Simulation summary

Compound  Method  Remark  Result
amorphous Ge30P10Se60  r²SCAN with HSE06's shift  a learned potential made the glass  refractive index at 1550 nm 2.592
a-La0.51Sc0.35Lu0.14O1.5  r2SCAN  a learned potential made the glass  static dielectric constant 22.4
a-Ge0.08Si0.14Te0.42Se0.36  r²SCAN with HSE06's shift  a learned potential made the glass; this method failed a lab check: Tauc gap, between like materials  computed Tauc gap 0.957 eV
a-Si0.71B0.24Ti0.05O1.88  r2SCAN  a learned potential made the glass  static dielectric constant 3.74
a-Ge0.32Se0.68  r²SCAN+rVV10  a learned potential made the glass  density 4.142 g/cm³; Young's modulus 15.6 GPa; mean coordination 2.64; mean bond length 2.380 Å; formation energy -0.193 eV/atom
a-Si–N (64 at.% Si and 36 at.% N, density 2.604 g/cm³)  r²SCAN+rVV10  a learned potential made the glass  Young's modulus 169 GPa; mean coordination 3.61; mean bond length 2.002 Å; formation energy -0.511 eV/atom; pressure -2.6 GPa
a-As0.06Sb0.08Te0.42Se0.44  r²SCAN+rVV10  a learned potential made the glass  density 5.200 g/cm³; Young's modulus 16.7 GPa; mean bond length 2.638 Å; formation energy 0.0387 eV/atom
a-Ge0.1Sb0.6Te0.09S0.21  r²SCAN with HSE06's shift  a learned potential made the glass; this method failed a lab check: Tauc gap, between like materials  computed Tauc gap 0.375 eV
a-Hf0.71Y0.18Zr0.11O1.91  r²SCAN+rVV10  a learned potential made the glass  density 8.451 g/cm³; Young's modulus 150 GPa; mean coordination of the cations 6.55; mean bond length 2.149 Å; formation energy -3.77 eV/atom
amorphous Co60Fe30B10  r2SCAN  a learned potential made the glass  density 8.230 g/cm³; mean coordination 12.5; mean bond length 2.488 Å; formation energy 0.0419 eV/atom
a-Si0.64Al0.31Na0.05O1.77  r²SCAN with HSE06's shift  a learned potential made the glass  computed Tauc gap 6.52 eV; refractive index at 633 nm 1.524
amorphous W50Ni35P15  r2SCAN  a learned potential made the glass  density 14.37 g/cm³; mean coordination 12.0; mean bond length 2.666 Å; formation energy 0.0331 eV/atom
amorphous silicon lanthanum aluminum oxynitride (La/(Si+La+Al) = 0.36, Al/(Si+La+Al) = 0.08, N/(N+O) = 0.15)  r2SCAN  a learned potential made the glass  static dielectric constant 12.2
amorphous Si55La30Ti10B5 oxide  r2SCAN  a learned potential made the glass  static dielectric constant 10.5
amorphous W0.45Mo0.28B0.27 alloy  r2SCAN  a learned potential made the glass  density 13.88 g/cm³; mean coordination 12.0; mean bond length 2.689 Å; formation energy 0.0953 eV/atom
a-Si0.49Al0.24La0.22Sr0.05O1.72  a learned potential  -  density 3.490 g/cm³; number density 69.11 atoms/nm³; mean coordination of the cations 4.864
amorphous As39Sb20Ge11Te30  r²SCAN+rVV10  a learned potential made the glass  density 5.466 g/cm³; Young's modulus 25.9 GPa; mean coordination 2.88; mean bond length 2.656 Å; formation energy 0.0754 eV/atom
a-B0.43Al0.32Si0.25O1.625  r²SCAN+rVV10  a learned potential made the glass  density 2.211 g/cm³; Young's modulus 55.8 GPa; mean coordination of the cations 3.68; mean bond length 1.593 Å; formation energy -2.82 eV/atom
a-Ti0.64Y0.21N0.15  r2SCAN  a learned potential made the glass  density 4.624 g/cm³; mean coordination 11.2; mean bond length 2.925 Å; formation energy -0.387 eV/atom
a-B0.18C0.65N0.17 (density 3.217 g/cm³)  r²SCAN+rVV10  a learned potential made the glass  Young's modulus 668 GPa; mean coordination 3.69; mean bond length 1.519 Å; formation energy 0.283 eV/atom; pressure 21 GPa
amorphous aluminum silicon boron oxynitride (Si/(Al+Si+B) = 0.35, B/(Al+Si+B) = 0.26, N/(N+O) = 0.5)  r²SCAN with HSE06's shift  a learned potential made the glass  computed Tauc gap 5.11 eV; refractive index at 633 nm 1.779
a-Ga0.15Ge0.16S0.69  r²SCAN+D3  a learned potential made the glass  formation energy -0.353 eV/atom
a-Ge0.36Te0.5Se0.14  r²SCAN with HSE06's shift  a learned potential made the glass  refractive index at 1550 nm 3.967
a-As–Te–Se (30 at.% As, 20 at.% Te and 50 at.% Se)  r²SCAN with HSE06's shift  a learned potential made the glass; this method failed a lab check: Tauc gap, between like materials  computed Tauc gap 1.14 eV
a-Si0.7Al0.18B0.12O1.85  r²SCAN with HSE06's shift  a learned potential made the glass  computed Tauc gap 7.22 eV; refractive index at 633 nm 1.468
a-Al0.67Si0.17Zr0.16O1.665  r2SCAN  a learned potential made the glass  static dielectric constant 10.5
a-Ag0.18Si0.2S0.62  r²SCAN+rVV10  a learned potential made the glass  density 3.368 g/cm³; Young's modulus 30.6 GPa; mean coordination 3.23; mean bond length 2.338 Å; formation energy -0.384 eV/atom
a-Sn0.15Ge0.35As0.15Te0.35  r²SCAN with HSE06's shift  a learned potential made the glass  refractive index at 1550 nm 4.850
a-Ge0.12Te0.38Se0.5  r²SCAN with HSE06's shift  a learned potential made the glass  refractive index at 1550 nm 3.436
amorphous silicon yttrium titanium oxynitride (Y/(Si+Y+Ti) = 0.34, Ti/(Si+Y+Ti) = 0.06, N/(N+O) = 0.28)  a learned potential  -  density 3.646 g/cm³; number density 76.53 atoms/nm³; mean coordination of the cations 4.928
a-B-Si-H-N (26 at.% Si, 25 at.% H and 14 at.% N, balance B, density 2.157 g/cm³)  r²SCAN with HSE06's shift  a learned potential made the glass; this method failed a lab check: refractive index  refractive index at 633 nm 2.909
a-Si0.57K0.18P0.13Ge0.12O1.795  r2SCAN  a learned potential made the glass  static dielectric constant 5.05